DFT-r2SCAN predicts that Tl-substituted GaAs (F-43m, Ga-site dopant fraction 6.25%, dopant concentration 1.4×10²¹ cm⁻³) (neutral dopant in a -43m configuration, repeated periodically, cell clamped at the dopant-free r2SCAN lattice) (remark: not checked against measurements) has an interatomic distance from Tl averaged over its first nearest neighbors (1NN) of 2.629 Å, a magnitude of the Tl off-centring from the lattice site of 0.00 Å and an avg. NN bond length of the replaced host atom (undoped) of 2.454 Å.